Calculated properties

formula & space group & system & functional & remark & effective mass of electrons [m_e] \\
\hline
C$_2$N$_2$S & #64 & - & r²SCAN+D3(BJ) & - & 1.44 \\
C$_6$H$_8$N$_2$O$_2$ & #14 & ε$_{biax}$ = +2.4% in the (001) plane & rVV10 & doubtful & 2.70 \\
SrLaPSe & R3m & - & r2SCAN & - & 0.39 \\
HoY2O4I & P4/mmm & - & r2SCAN & - & 0.85 \\
O$_3$ZnZr & #62 & - & PBEsol & - & 0.42 \\
Cd$_2$InLiSe$_4$ & #121 & +3% biaxial strain parallel to (001), zero out-of-plane strain & r2SCAN & - & 0.16 \\
Ca$_3$O$_4$Pb & #221 & - & PBEsol+D3 & - & 0.67 \\
C9H9ClN2O2 & P-1 & +2.4% biaxial strain in the (001) plane, other dimensions held & r²SCAN+D3(BJ) & doubtful & 2.90 \\
cubic spinel CdIn$_2$O$_4$ & - & external pressure of 4 GPa & PBEsol & - & 0.17 \\
GeHf$_2$O$_8$Zr & #65 & - & r²SCAN+rVV10 & - & 0.73 \\
BaBiFSe$_2$ & #129 & uniaxial [110] strain of +1% & r2SCAN & - & 0.16 \\
CuBiO2 & P21/m & - & rev-vdW-DF2 & - & 0.43 \\